Calculated properties

r2SCAN gives Zr₅B₃ [R-3m] a D_calc of 6.24 g cm⁻³, an energy relative to competing phases of 39 meV/atom, an atomisation energy per atom of 6.44 eV/atom and a density of states at the Fermi level of 0.44 per eV per atom.